Calculated properties

Ti$_{2}$Nb$_{2}$N$_{3}$ [C2/m, monoclinic] by HSE06 (remark: doubtful: it includes the strain energy of another functional's geometry) -> ΔE$_{f}$ -1.40 eV atom⁻¹
SiZr$_{2}$TiO$_{8}$ [Cmm2, orthorhombic] by HSE06 -> ΔE$_{f}$ -3.16 eV atom⁻¹
ordered Ta$_{0.5}$Nb$_{0.5}$W$_{3}$ [P4/mmm, tetragonal] by LAK -> ΔE$_{f}$ -0.05 eV atom⁻¹
Sc$_{3}$Pd$_{2}$Ga$_{3}$Si [P$\bar{6}$2m, hexagonal] by LDA -> ΔE$_{f}$ -0.79 eV atom⁻¹
CaRu$_{2}$BGe$_{2}$ [P4/mmm, tetragonal] by r2SCAN -> ΔE$_{f}$ -0.49 eV atom⁻¹
Au$_{2}$AgSn [Pm, monoclinic] by LDA (remark: doubtful: it includes the strain energy of another functional's geometry) -> ΔE$_{f}$ -0.06 eV atom⁻¹
Mo3WO12 [P1] by BEEF-vdW -> ΔE$_{f}$ -2.02 eV atom⁻¹
SrZnW$_{2}$O$_{8}$ [I$\bar{4}$, tetragonal] by r2SCAN -> ΔE$_{f}$ -2.38 eV atom⁻¹
RhIn$_{2}$ [Fm$\bar{3}$m, cubic] by r2SCAN -> ΔE$_{f}$ -0.40 eV atom⁻¹
TaW$_{5}$Rh$_{2}$ [P$\bar{4}$m2, tetragonal] by MACE-MPA-0 (machine-learned potential) -> ΔE$_{f}$ -0.02 eV atom⁻¹
CuLa$_{2}$N$_{2}$ [I4/mmm, tetragonal] by WC (remark: doubtful: it includes the strain energy of another functional's geometry) -> ΔE$_{f}$ -1.25 eV atom⁻¹
SnO$_{2}$ [Pbca, orthorhombic] by N12 (remark: doubtful: it includes the strain energy of another functional's geometry) -> ΔE$_{f}$ -1.59 eV atom⁻¹ [experiment: SnO2 (P42/mnm): formation enthalpy = -580.8 kJ/mol (298 K, combustion calorimetry)]
MoGeAs [P3212] by r2SCAN -> ΔE$_{f}$ 0.14 eV atom⁻¹
Co$_{4}$Ni [Immm, orthorhombic] by HSE06 (remark: doubtful: the cell isn't fully relaxed) -> ΔE$_{f}$ -0.17 eV atom⁻¹
Cs$_{2}$RbPF$_{6}$ [Fm$\bar{3}$m, cubic] by PBEsol -> ΔE$_{f}$ -2.46 eV atom⁻¹
V$_{4}$Co$_{4}$SiGe$_{3}$ [P$\bar{4}$3m, cubic] by LDA -> ΔE$_{f}$ -0.54 eV atom⁻¹
CdGa$_{4}$Sb$_{4}$Te [R3m, rhombohedral] by PET-OMAD-S (machine-learned potential) -> ΔE$_{f}$ -0.16 eV atom⁻¹
InAl$_{3}$AsSb$_{3}$ [R3m, rhombohedral] by r2SCAN+SOC (remark: doubtful: it includes the strain energy of another functional's geometry) -> ΔE$_{f}$ -0.30 eV atom⁻¹
Mg$_{2}$PbSnTe$_{4}$ [P2/m, monoclinic] by HSE06 -> ΔE$_{f}$ -0.65 eV atom⁻¹
Ni3In2Ge [P6/mmm] by SCAN+rVV10 -> ΔE$_{f}$ -0.20 eV atom⁻¹
Hg$_{4}$SSe$_{2}$Te [C2/m, monoclinic] by r2SCAN+SOC -> ΔE$_{f}$ -0.11 eV atom⁻¹
B$_{5}$N$_{2}$As$_{3}$ [Imm2, orthorhombic] by PET-MAD-S 1.6 (machine-learned potential) -> ΔE$_{f}$ -0.04 eV atom⁻¹
YSi$_{2}$NbO$_{8}$ [I$\bar{4}$, tetragonal] by SCAN+rVV10 (remark: doubtful: it includes the strain energy of another functional's geometry) -> ΔE$_{f}$ -3.24 eV atom⁻¹
KAgCl$_{2}$ [R$\bar{3}$m, rhombohedral] by r2SCAN -> ΔE$_{f}$ -1.34 eV atom⁻¹
LiGeP [P3m1, trigonal] by r2SCAN -> ΔE$_{f}$ -0.34 eV atom⁻¹
CsGeTeS2 [P1] by optB88-vdW -> ΔE$_{f}$ -0.71 eV atom⁻¹
Ag$_{4}$HfTe$_{3}$S [Cm, monoclinic] by r2SCAN+rVV10+SOC -> ΔE$_{f}$ -0.39 eV atom⁻¹
MgBePH [P3m1, trigonal] by r2SCAN -> ΔE$_{f}$ -0.39 eV atom⁻¹
Sc$_{2}$HfZn [P4/mmm, tetragonal] by PBEsol -> ΔE$_{f}$ -0.18 eV atom⁻¹
CaIr$_{2}$SiSn [I4mm, tetragonal] by PBEsol -> ΔE$_{f}$ -0.68 eV atom⁻¹
CsRb$_{3}$AuICl$_{2}$ [Pm, monoclinic] by PBEsol+D3(BJ) -> ΔE$_{f}$ -1.50 eV atom⁻¹
LiCu$_{2}$P$_{2}$ [I4/mmm, tetragonal] by PET-OMat-S (machine-learned potential) -> ΔE$_{f}$ -0.33 eV atom⁻¹